Computed values

At the r²SCAN on r²SCAN+rVV10 geometries level, an unsupported 6-cation-layer (001) slab cleaved from ferroelectric o-Hf0.5Zr0.5O2 (Pca21) ([001] polar axis, layer-by-layer Hf/Zr ordering, H2O adsorption on both faces (2 per face per 26 Å²), faces assigned by as-cut polarity) (remark: the same calculation in r2SCAN+rVV10 missed its lab check; the film left that phase as it relaxed, and what it became depends on the search; rough, as the bare film leaves this phase) shows an average adsorption energy E_ads per H2O molecule, referenced to the clean slab (negative if favourable) of -1.382 eV. According to DFT (r2SCAN), N interstitial migration in alpha-beryllium oxide (path: the lowest for long-range travel, charge -1) (remark: not checked against measurements) has a lowest principal value of the elastic dipole difference, saddle point minus orientation-averaged ground state (positive = expansive) of -9.5 eV, an intermediate principal value of the saddle-point elastic dipole tensor relative to the orientation-averaged ground state (positive = expansive) of -5.8 eV and a highest principal value of the activation elastic dipole tensor (saddle point minus orientation-averaged ground state, positive for expansion) of 15.3 eV. At the DFT (r2SCAN) level, Ir at the Si position (IrSi) in titanium disilicide (TiSi2) in Fddd shows a Bader charge on Ir of -1.49 e, a local magnetic moment on Ir of 0 Bohr magnetons, a trace of the relaxation volume tensor of 3.9 Å³, a d_min(Ir-Si) of 2.52 Å and a d_min(Ir-Ti) of 2.59 Å. According to DD-PBE0 on HSE06 geometries, the B-O pair (BGa–OAs) in zinc-blende gallium arsenide (charge 0, spin 1/2, about C3v symmetry, nucleus: O with 3 Ga at 1.99 Å, part of the defect, 3.58 Å from the atom with the most spin) (remark: this charge is never the stable one) has an isotropic ¹⁷O HFCC of -49.2 MHz, an anisotropic ¹⁷O hyperfine coupling constant b (A∥ = a + 2b) of -1.07 MHz, an oxygen-17 quadrupole coupling constant (QCC) of 7.41 MHz and a Voronoi spin population of the atom of 0.030 electrons. According to HSE06 on r²SCAN+rVV10 geometries, an unsupported (0001) film of hexagonal (P-3m1) La2O3, 8 cation layers thick (Miller indices referred to a 3.9 × 3.9 × 6.1 Å cell, clean surface) (remark: not checked against measurements; the k-mesh can miss a band edge) has an average ionization potential of the two surfaces of 6.32 eV, an average electron affinity (EA) of the top and bottom surfaces of 1.02 eV and a computed energy band gap (counting any surface states) of 5.30 eV. According to TASK on r²SCAN geometries, crystalline Si3Ge (P-4m2) with 3.8×10²⁰ cm⁻³ of Bi impurities at 1.04% Si-site occupancy (ordered alloy, periodic neutral dopants, site beside 2 Si and 2 Ge, undoped r2SCAN lattice, site symmetry mm2, no SOC) (remark: the same calculation in HSE06 missed its lab check; another form is close in energy, and other methods may prefer it; the sampled k-points may miss some valleys) has a m*_opt (undoped host + jellium, same electron concentration) of 0.431 m_e and an unscreened plasma energy ħω_p of the undoped host at the same electron density in jellium of 1.10 eV. At the ωB97M-V/C-PCM//B3LYP-D4 level, the aqueous-phase reaction of HF2⁻ with SiH2(SiH3)-SiH3 (Si cluster model) that breaks the Si-Si bond (explicit solvation by 2 further H2O, 1 mol dm⁻³ etchant, associative mechanism as an alternative to the lowest route found) (remark: this method missed its lab check) shows a free energy of activation ΔG_act (25 °C, max. rise from reactants or any prior minimum) of 108.1 kJ mol⁻¹. According to DFT-PBEsol, the band of the O-C stretch of CH3 bonded to O (mixed with the Si-O stretch of O bonded to C and Si; 8 modes per cell) on α-cristobalite SiO2(101) slab bearing 4.9 OCH3 per square nanometer of surface (slab model with a cell area of 1.6 nm²) has a mean bond distance of the stretching bonds of 1.422 Å. According to optB88-vdW//rev-vdW-DF2, CH2CH2OH* on Ir(111) bearing 2.5 pre-adsorbed N,N′-dimethylacetamidinate (Me-amd) ligands per nm² (1.61 nm² cell, Me-amd: N,N'-dimethylacetamidinate) (remark: the same calculation in rev-vdW-DF2 missed its lab check on clean surfaces; the clean surface's cell may differ in width) has a weakening of adsorption relative to the clean surface (positive if weaker) of 0.31 eV. According to ωB97M-V/C-PCM//B3LYP-D4, the aqueous cleavage of the Si-N bond of Si(NH2)(OH)2-NH2 (a cluster model of silicon nitride) by HF with HCl (3 further explicit waters, etchant at 1 mol/L, its parts already together, associative path) (remark: this method missed its lab check; ωB97M-V's Si-N barriers are far below those from measured etch rates) has a free energy of activation ΔG_act (25 °C, max. rise from reactants or any prior minimum) of 41.3 kJ mol⁻¹ and a per-bond log10 TST rate (rate in s⁻¹) for 1 M preassociated etchant at T = 25 °C of 5.5. According to rev-vdW-DF2, an adsorbed molybdenum cluster of 2 atoms on single-layer MoTe2 (not reacted with the substrate) (remark: the same calculation in r2SCAN+rVV10 missed its lab check; the cluster lies on the sheet's other side; rests on an intact structure that is metastable against reacting with the surface) has an energy of the heaped or upright form relative to the flat-lying form of 0.05 eV. At the r²SCAN-D4/SMD//B3LYP-D4 with no outer waters level, [CrO2(OH)2](aq) + C2H5NO2(aq) = [CrO3(C2H5NO2)](aq) + H2O (ligand, in any protonation state: glycinate) (remark: not checked against measurements, and ωB97M-V/SMD's mean absolute error on binding constants is 9.3 log units) shows a log K value for the reaction at 25 °C of 2.9. At the one-shot HSE06 on r²SCAN+rVV10 orbitals and geometries level, a free-standing (111) film of 4 cation layers cut from brookite (Pbca) TiO2 (indexed on a 9.2 × 5.4 × 5.1 Å cell, with 4 H2O taken up on each face per 74 Å² cell) (remark: not checked against measurements; sensitive to the arrangement of H; one-shot gaps come out too wide in this compound; the k-mesh can miss a band edge) shows an Eea relative to the bulk conduction-band edge (mean of both sides) of 3.14 eV. At the r²SCAN+rVV10//rev-vdW-DF2 level, dissociation of adsorbed SiH4 into adsorbed SiH3 and adsorbed H on Ni-terminated δ-Ni2Si(100), axes ordered b < a < c, at a PF3 precoverage of 2.9 nm⁻² (periodic surface cell of 1.05 square nanometres) (remark: the same calculation in rev-vdW-DF2 missed its lab check on clean surfaces' barriers) shows a transition-state energy relative to the adsorbed reactant of 0.01 eV, a saddle-point energy with respect to the gaseous reactant of -1.93 eV and a difference in gas-referenced transition-state energy between the covered and clean surfaces (covered − clean) of -0.07 eV. According to DFT (r2SCAN), tantalum trialuminide (TaAl3) in I4/mmm (D0₂₂, shear on (001) along [010] at 4 GPa confining pressure, other stresses relaxed, stress and strain zeroed at the hydrostatic state) (remark: past the first instability in r2SCAN) has a minimum phonon frequency over q-points commensurate with a small supercell at a shear strain of 24.5% (excluding acoustic modes at Γ, imaginary given as negative) of -1.68 THz. According to DFT (r2SCAN), the Cl-H pair (Cl_{S}–H_{i}) in 2H-tungsten disulfide in P63/mmc (2H polytype, at the measured lattice, charge 0, Cs symmetry, local vibrational mode: the 2nd highest of 6, a bend or wag of H across its bonds to W and Cl) has a harmonic frequency shift on replacing the defect's hydrogen with deuterium of -216.8 cm-1 and a H/D wavenumber ratio in the harmonic approximation on deuteration of the defect of 1.381. According to B3LYP-D4/C-PCM, the aqueous cleavage of the Ga-N bond of Ga(OH)F(H2O)-NHGa(OH)2(H2O) (a cluster model of GaN) by acid hydrolysis with H3O⁺ (3 further explicit waters, etchant at 1 mol/L, hydrolysis) (remark: this method missed its lab check; the metal has fewer neighbors than in many solids, so may react far more easily than its film; the metal may hold too few waters; ωB97M-V's barriers on metals are below measured ones; forms with a further bridge, which can be much lower, were left out) has a G(top) − G(bottom) at 25 °C for the two points that set the ωB97M-V barrier of 64.4 kJ mol⁻¹. At the DFT (r2SCAN) level, a Zn atom (bonded to 4 O; 3.89 Å from the defect) at interstitial H (charge -1; as H on metal; nearest metals In at 1.9 Å, In at 1.9 Å, In at 2.5 Å, In at 3.1 Å and In at 3.4 Å) in amorphous In-Zn oxide (In:Zn = 2:1) (remark: not checked against measurements; a learned potential made the glass; the structure isn't a minimum in HSE06; usually not the lowest form at this charge; includes a lasting rearrangement of the glass; without the cell's charged background, about 0.2 eV higher per unit of positive charge; with the core hole its sign may differ) shows a ΔEB(Zn 1s, initial state) with respect to the pristine-film Zn average of 0.23 eV and a ΔEB(Zn 1s, initial state) with respect to the same site in the defect-free cell of 0.06 eV. At the r²SCAN+rVV10 level, Ga adatom on a free-standing 1H-MoTe2 monolayer containing a single top-layer Te vacancy (remark: not checked against measurements) shows a permeation barrier through the sheet from the upper side, relative to the adsorption site where the atom lands of 3.46 eV and an Eb(bottom→top) through the sheet, referenced to the landing site of 1.79 eV. According to r²SCAN+rVV10//rev-vdW-DF2, SiH3SiHSiH3 adsorbed on Si-terminated CoSi2(111) precovered with 2.7 Me-amd per nm² (1.49 nm² cell, Me-amd: N,N'-dimethylacetamidinate) (remark: the same calculation in rev-vdW-DF2 missed its lab check on clean surfaces; the layer has a lower arrangement that the search missed) has a reaction energy of formation from gaseous SiH4 and gaseous H2 of -0.67 eV. According to DFT (r2SCAN), a Ga atom (with a share of the trapped electrons; neighbours O at 1.87, 1.90 and 1.96 Å; nearest metal Zn at 2.71 Å; 2.79 Å from the defect) at interstitial H (charge -1; as a hydroxyl; nearest metals Zn at 2.3 Å, Ga at 2.4 Å, Ga at 2.5 Å, Ga at 2.7 Å and Ga at 2.8 Å) in amorphous Ga-Zn-O with Ga:Zn = 2:1 (remark: such values missed their lab check; a learned potential made the glass; metals trap two of the electrons; includes a lasting rearrangement of the glass; the sign means little, as η is near 1) has a ⁷¹Ga quadrupole coupling constant (C_Q) of 15.5 MHz and a quadrupolar asymmetry parameter ηQ of 0.84. According to optB86b-vdW on r²SCAN geometries, Mn interstitial migration in tantalum nitride (TaN) in P-6m2 (remark: not checked against measurements) has an in-plane migration barrier, (001) plane of 3.56 eV, an upper-bound activation energy for migration in three dimensions of 3.62 eV and a solution energy at the highest saddle point, relative to bulk Mn of 11.04 eV. At the DD-r²SCAN level, the C-N pair (C_{Si}–N_{i}) in silicon-I (total magnetic moment 0 μB for q = +1 and 1 μB for q = 0) (remark: the carrier changes its orbital on the way; such barriers missed their lab check, and real ones can be far lower) shows a Marcus-theory energy barrier to hole capture, initial charge 0 of 0.03 eV. At the r²SCAN molecular dynamics level, a recoiling As atom in GaInAs2 (CuAu-ordered zinc blende lattice, site with 2 Ga and 2 In neighbours, 144-atom simulation cell at 0 K, 17.2 eV recoil launched along [-1 0.25 0.08], 41° from the nearest bond direction, its line passing 1.6 Å from the Ga atom 1.9 Å in front, single trajectory) shows a distance of the primary knock-on atom (PKA) from its initial position at 6.41 fs of 0.42 Å, a distance of the primary knock-on atom (PKA) from its initial position at 8.14 fs of 0.53 Å, a distance of the primary knock-on atom (PKA) from its initial position at 11.72 fs of 0.76 Å, a distance of the primary knock-on atom (PKA) from its initial position at 19.51 fs of 1.20 Å, a distance of the primary knock-on atom (PKA) from its initial position at 28.25 fs of 1.63 Å and a distance of the primary knock-on atom (PKA) from its initial position at 39.94 fs of 2.18 Å.